compound  space group  system  method  remark  result
0.25 ML O(hcp)/Ru(0001)-(2×2)  -  O atom (bonded to 2 O) of intact adsorbed O3, 0.99 nm⁻² coverage  r2SCAN ΔSCF on r2SCAN+rVV10 geometries  not checked against measurements; at best metastable, as a reacted form is lower  core-level O 1s binding-energy shift (relative to O bonded to 2 O in gaseous O3, after adding the adsorbate-free surface's work function) -9.86 eV; initial-state part of the O 1s shift (relative to O bonded to 2 O in gaseous O3, after adding the adsorbate-free surface's work function) -4.36 eV; final-state (screening) part of the O 1s shift (relative to O bonded to 2 O in gaseous O3, after adding the adsorbate-free surface's work function) -5.50 eV
niobium disilicide (NbSi2)  P6222  Si self-interstitial  DFT (r2SCAN)  not checked against measurements  activation volume of migration in the basal plane -1.3 Å3; harmonic TST attempt frequency (Vineyard) for basal-plane hops 18 THz; magnitude of the imaginary frequency at the saddle point for basal-plane migration 3.1 THz
dried a-SiO2 with strained, exposed Si sites and 1.4 free OH/nm²  -  Si2H6 adsorbed, 1.45 nm² supercell  r2SCAN+rVV10  a lower, reacted state exists; one patch of a glass that a learned potential made; the slab has a lower form  shortest Si–O distance between the molecule and the surface (Si in the molecule, O in the surface) 3.25 angstrom
gas-phase dissociative electron attachment e⁻ + SnCl3(OEt) → SnCl3 + OEt⁻  -  -  PBE0-D3(BJ)//ωB97X-D3(BJ)  not checked against measurements  0 K thermochemical threshold energy 1.38 eV
amorphous multicomponent oxide with In, Ga and Zn cations in a mole ratio of 4:1:1  -  In atom (bonded to 6 O at 2.09 to 2.32 Å), quenched structure 2, no defects  HSE06 on r2SCAN geometries  such values missed their lab check, which had only other elements; a learned potential made the glass; the sign means little, as η is near 1  ¹¹⁵In NQCC (C_Q) 274 MHz
nickel (Ni)  Fm-3m  tensile loading in the [110] direction, uniaxial stress state  DFT (r2SCAN)  the same calculation in PBEsol missed its lab check  ideal tensile strength (first maximum of the true stress) 11.6 GPa
the gas-phase oxidative addition Ir(acac)(CO) + N2H4 → Ir(acac)(NH2)2(CO)  -  acac: acetylacetonate  ωB97X-D3(BJ)  -  q(Ir) (Hirshfeld, reactant 1) 0.11 e; nitrogen-nitrogen internuclear separation in the reacting bond of the second reactant 1.42 angstrom; order of the reacting nitrogen-nitrogen bond in the second reactant from Mayer analysis 1.08; Hirshfeld charge of the reacting N atom in the second reactant -0.23 e
gas-phase abstraction Ir(acac)(CO)2 + NH2 → Ir(CH3C(O)CHC(CH2)O)(CO)2 + NH3  -  acac: acetylacetonate  PBE0-D3(BJ)//ωB97X-D3(BJ)  the same calculation in ωB97M-V missed its lab check on transition metals' reaction enthalpies  heat of reaction ΔH at 298 K -56.1 kJ mol⁻¹